Formula & Symmetry & Case & Functional & Remark & Result & experimental value \\
\hline
rhombohedral KNa2Te & R3m, rhombohedral & - & r²SCAN+rVV10 & - & formation energy from the elements -0.71 eV/atom & - \\
orthorhombic ZrNiSn & Pnma, orthorhombic & - & r2SCAN & - & modulus of rigidity 56 GPa; E 148 GPa & ZrNiSn (half-Heusler, F-43m): shear modulus 85 GPa (isotropic polycrystal, printed as c44, RUS), Young's modulus 241.1 GPa (polycrystal, nanoindentation) \\
tetragonal ScTiPd2Sn2 & P-4m2, tetragonal & (110) surface & LDA & - & work function 4.45 eV & - \\
orthorhombic Ba2LuH3O2 & Cccm, orthorhombic & - & r2SCAN & - & modulus of rigidity 40 GPa; E 97 GPa & - \\
AgBi3 & Imm2 & - & r²SCAN+rVV10 & - & magnetic moment per atom 0.00 μB/atom & - \\
hexagonal Dy3Co11B4 & P6/mmm, hexagonal & (0001) surface & the study of adsorption in BEEF-vdW (on RPBE's structures) & - & BEEF-vdW error estimate for E_ads(N) 0.31 eV & - \\
orthorhombic La4Bi2MgO4 & Cmce, orthorhombic & - & HSE06 & - & calculated bandgap 0.81 eV & - \\
CaBAsO5 & C2/c & (100) surface & r2SCAN & - & γ_surf 0.65 J m-2 & - \\
orthorhombic Na2GeO3 & Cmc2_1, orthorhombic & - & evGW0 & - & calculated bandgap 6.75 eV & - \\
triclinic Cu17S8 & P1, triclinic & - & a learned potential, on a structure that the potential relaxed and DFT didn't & - & volume after relaxation with a machine-learning interatomic potential instead of DFT 14.80 Å³/atom; MLIP formation energy (MLIP-relaxed structure, no DFT relaxation) -0.168 eV/atom; MLP-predicted formation energy with respect to competing phases for a structure relaxed by the MLP only, without DFT 64 meV/atom & - \\
Sc2VO4(PO4) & I-4m2 & - & r2SCAN & - & crystal density 3.73 g/cm³; energy relative to competing phases 8 meV/atom; energy of cohesion 6.38 eV/atom & - \\
trigonal Mn2Rh3Bi & P-3m1, trigonal & - & r2SCAN & - & bulk modulus B 163 GPa & - \\
cubic Nb3Ir4Al2Sb3 & P-43m, cubic & (221) surface & r²SCAN+rVV10 & may be polar & γ_surf 2.15 J m-2 & - \\
cubic Sc3Te3Se & I4_132, cubic & - & r²SCAN+rVV10 & - & volume per atom 26.3 Å³/atom & - \\
monoclinic Ru2GaAs & P2_1, monoclinic & - & r2SCAN & - & magnetic moment per atom 0.00 μB/atom & - \\
hexagonal YHfTaB6 & P-6m2, hexagonal & - & r2SCAN & - & formation energy from the elements -0.83 eV/atom & - \\